Q: What does DFT (LDA) give for tetragonal CaAu4Ag2 (101) [I4/mmm] (12.8 Å film) (remark: doubtful: it includes the strain energy of another functional's geometry)?
A: The surface energy σ is 1.28 J m⁻².

Q: What does DFT-HSE06 give for rhombohedral RuNi2Cu2 (10-11) [R-3m] (4.4 Å film) (remark: doubtful: it includes the strain energy of another functional's geometry)?
A: The surface energy σ is 2.16 J m⁻².

Q: What does HSEsol give for tetragonal AgCu2Al4 (100) [I4mm] (6.9 Å film) (remark: doubtful: it includes the strain energy of another functional's geometry)?
A: The surface energy σ is 1.23 J m⁻².

Q: What does DFT-HSE06 give for orthorhombic K2AuCoO4 (010) [Amm2] (4.4 Å film)?
A: The surface energy σ is 0.17 J m⁻².

Q: What does MS0 give for the (110) surface of IrRh [Pmmn] (11.0 Å film) (remark: doubtful: it includes the strain energy of another functional's geometry)?
A: The surface energy σ is 2.59 J m⁻².

Task: estimate the DFT-PBEsol result for the (11-20) surface of HgZnO2 [R-3m] (6.4 Å film).
Answer: surface energy σ 0.42 J m⁻²

Task: estimate the MACE-MPA-0 (machine-learned potential) result for hexagonal LaHfAu2Ga2 (11-20) [P-6m2] (8.9 Å film).
Answer: surface energy σ 1.17 J m⁻²

Task: estimate the DFT-PBEsol result for tetragonal Fe4Ni5 (100) [I4/mmm] (3.8 Å film).
Answer: surface energy σ 2.75 J m⁻²

Task: estimate the optB86b-vdW result for the (100) surface of Pd4Si [P4/nbm] (11.0 Å film) (remark: doubtful: it includes the strain energy of another functional's geometry).
Answer: surface energy σ 2.02 J m⁻²

Task: estimate the MACE-MPA-0 (machine-learned potential) result for hexagonal Y3PdAl5 (10-10) [P-62m] (12.1 Å film).
Answer: surface energy σ 1.25 J m⁻²

Task: estimate the WC result for hexagonal LiBa2AgP2 (11-20) [P-6m2] (6.7 Å film) (remark: doubtful: it includes the strain energy of another functional's geometry).
Answer: surface energy σ 0.82 J m⁻²

Q: What does PET-MAD-S 1.6 (machine-learned potential) give for orthorhombic Pt2B (010) [Fddd] (4.3 Å film) (remark: doubtful)?
A: The surface energy σ is 1.63 J m⁻².

Q: What does DFT (LDA) give for tetragonal SrAu5Ga (100) [I-4m2] (3.6 Å film) (remark: doubtful: it includes the strain energy of another functional's geometry)?
A: The surface energy σ is 1.35 J m⁻².

Task: estimate the MS-B86bl result for cubic MgPtPdGe (110) [F-43m] (8.8 Å film) (remark: doubtful: it includes the strain energy of another functional's geometry).
Answer: surface energy σ 0.82 J m⁻²

Task: estimate the MACE-MPA-0 (machine-learned potential) result for orthorhombic HfNiGe2 (100) [Pmn21] (5.8 Å film).
Answer: surface energy σ 1.29 J m⁻²

Task: estimate the DFT-PBEsol result for the (10-10) surface of CoPtF6 [R-3] (7.2 Å film).
Answer: surface energy σ 0.68 J m⁻²